r2SCAN run on IrNiSi4 [R-3m] finished: density of states within about 0.2 eV of the Fermi level = 0.184 states/eV per atom
r2SCAN+rVV10 run on Au4Ni [I4/mmm] finished: density of states within about 0.2 eV of the Fermi level = 0.457 states/eV per atom